{"formula": "amorphous In-Ga oxide (In:Ga = 2:1)", "case": "In atom (bonded to 6 O; 3.12 Å from the defect) at an O vacancy holding two H (charge +2; as one H on metal and a hydroxyl; the missing O was bonded to 2 In and 2 Ga; nearest metals Ga at 1.8 Å, Ga at 1.9 Å, In at 2.7 Å, In at 3.2 Å and Ga at 3.5 Å)", "xc": "DFT (r2SCAN)", "remark": "not checked against measurements; a learned potential made the glass; includes a lasting rearrangement of the glass; without the cell's charged background, about 0.2 eV higher per unit of positive charge; with the core hole its sign may differ", "In 1s binding energy shift in the initial-state approximation, relative to the In mean in the pristine film [eV]": 0.27, "initial-state In 1s core-level shift (CLS) from the same atom's binding energy in the pristine structure [eV]": 0.05}
{"formula": "GaSb (space group F-43m) doped with Cd to 1.1×10²¹ cm⁻³ (6.25% substitution of Ga)", "case": "periodic array of neutral dopants, at the undoped r2SCAN+rVV10 lattice, no spin-orbit coupling", "xc": "HSE06 on r2SCAN geometries", "remark": "this method missed its lab check", "doping-induced increase in optical bandgap [eV]": 0.633, "hole optical mass [m_e]": 0.352, "unscreened free-carrier plasma energy [eV]": 2.07}
{"formula": "3R-MoS2", "case": "cerium-on-molybdenum substitution (CeMo)", "xc": "hybrid DFT (HSE06)", "remark": "a further charge may be stable; not checked against measurements", "lowest thermodynamically stable charge state [e]": -2}
{"formula": "α-quartz SiO2", "sg": "P3221", "case": "technetium-on-silicon substitution (TcSi), charge -1, spin 2, about C2 symmetry, nucleus: Si with 4 O at 1.57 to 1.63 Å, 3.29 Å from the atom with the most spin, mean of 2 alike", "xc": "hybrid DFT (HSE06)", "remark": "the isotropic part lacks core polarization", "²⁹Si HFC A_xx (principal value of smallest magnitude) [MHz]": -7.73, "middle principal silicon-29 HFC value by magnitude [MHz]": -8.37, "²⁹Si HF tensor principal value A_ii (largest in magnitude) [MHz]": -10.3}
{"formula": "polar Pca2₁ Hf0.5Zr0.5O2 with cation-site fractions of 3.12% Ga and 3.12% P", "case": "stress-free, one quasi-random Hf15Zr15GaPO64 cell, uniform polarization reversal with the polar and spacer layers swapping roles", "xc": "r2SCAN+rVV10", "mean distance moved by the anions relative to the cations [Å]": 0.474, "effective charge of an anion over its travel [e]": -1.94}
{"formula": "baddeleyite-type HfO2", "case": "niobium-on-hafnium substitution next to a lanthanum-on-hafnium substitution (NbHf–LaHf), charge +2, spin 1, about C1 symmetry, nucleus: O with 3 Hf at 2.13 to 2.29 Å and 1 O at 2.36 Å, with the most spin", "xc": "PBEsol on HSE06 geometries", "Fermi contact hyperfine coupling a_iso of ¹⁷O [MHz]": -9.56, "anisotropic ¹⁷O hyperfine coupling constant b (A∥ = a + 2b) [MHz]": -36.6, "¹⁷O C_Q [MHz]": -7.71, "Voronoi atomic spin population ρ [electrons]": 0.499}
{"formula": "gaseous [LiBr]2", "case": "name: lithium bromide dimer", "xc": "binary-encounter-Bethe (BEB) theory on Hartree-Fock orbitals with an ωB97M-V threshold", "remark": "this method missed its lab check", "total electron ionization (EI) cross-section maximum [Å²]": 11.9}
{"formula": "amorphous InGaZnO4 with a low mass density of 5.53 g cm⁻³", "case": "O atom (bonded to 1 In and 2 Ga; 3.46 Å from the defect) at an O vacancy with one H 2.5 Å away (charge -1; as H on metal; the missing O was bonded to 4 In; the metals nearest to the vacant site are In at 1.9 Å, In at 2.0 Å, In at 2.5 Å, In at 2.7 Å and Ga at 3.6 Å)", "xc": "HSE06 on r2SCAN geometries", "remark": "such values missed their lab check; a learned potential made the glass; metals trap two of the electrons, and in HSE06 such forms are almost never as stable as charge +1; includes a lasting rearrangement of the glass", "C_Q(¹⁷O) [MHz]": 6.08}